DFT results

Calculations on Pt2Cu3Ag (P3m1, no. 156) with DFT-LDA (remark: doubtful: it includes the strain energy of another functional's geometry) yield a formation enthalpy of 0.0 eV/atom.
Calculations on Nb4SiGeC2 (P-6m2, no. 187) with GGA-PBEsol yield a wavenumber of the lowest-lying optical phonon at the Brillouin zone centre (negative if imaginary) of 106.5 1/cm, a phonon-limited in-plane resistivity ρab at 300 K of 19.89 μΩ·cm, a c-axis resistivity due to electron-phonon scattering at 300 K of 20.19 μΩ·cm, a dimensionless electron–phonon coupling λel-ph of 0.407 and a mean free path of electrons at 300 K of 7.674 nm.
With optPBE-vdW, we obtain for Bi2Au3K2Cs (R-3m, no. 166) an electron band mass of 0.24 m_0.
With GGA-PBEsol, we obtain for Al4CdSb4S (R3m, no. 160) a calculated lowest direct band-gap energy E_dir of 0.578 eV.
Calculations on HfRh2Fe (P4/mmm) with TASK (remark: not the ground state) yield a net magnetization of 1.0 μB/atom.
With GGA-PBEsol, we obtain for Cu2AgTa (P4/mmm, no. 123) an elastic Debye temperature θD of 271.8 K.
Calculations on Ba2AgAs (R-3m) with B1WC yield a calculated Eg of 1.3 eV.
Calculations on ordered Sn0.5Si0.5Pb (R3m, no. 160) with SCAN+rVV10 yield a near-Fermi-level density of states (DOS, window half-width ≈ 0.4 eV) of 0.175 states/eV per atom.
Calculations on Pt2PbSrBa2O6 (Cm, no. 8) (-0.8% biaxial strain in the (010) plane) with HSE yield a cell volume per atom of 16 A^3/atom.
With GGA-PBEsol, we obtain for RhLaSiN (P4/nmm, no. 129) an electron-phonon resistivity at 300 K of 36 μΩ·cm.
Calculations on AgSr2LiO4 (P4/mmm, no. 123) (+3% uniaxial strain along [001]) with HSE yield a lattice constant a of 5.684 Å, a c of 3.502 Å, a ρ of 5.196 g/cc, an average distance from each atom to its closest neighbor of 2.163 Å, a smallest first-neighbour distance of lithium of 2.032 Å and a longest Li–X distance (X = first-shell neighbor) of 2.032 Å.
With HSE, we obtain for Ba2Sr3Pd (Immm) (-1.6% biaxial strain in the (001) plane) a calculated Eg of 0.0 eV.
Calculations on Sn2RhRuBa2 (P-4m2, no. 115) with HSE yield a formation enthalpy of -0.6 eV/atom.
With r²SCAN, we obtain for MgBeCd4Se2Te4 (C2) (+2% uniaxial strain along [010]) a longest Cd–X distance (X = first-shell neighbor) of 2.829 Å and an average transverse strain of -0.754 %.
Calculations on PtHgS2 (P3m1) with GW (G₀W₀@HSE06) yield a calculated lowest direct band-gap energy E_dir of 1.980 eV.
With GGA-PBEsol, we obtain for Pb2Ir4Cu3 (P-3m1, no. 164) a cell volume per atom of 15 A^3/atom.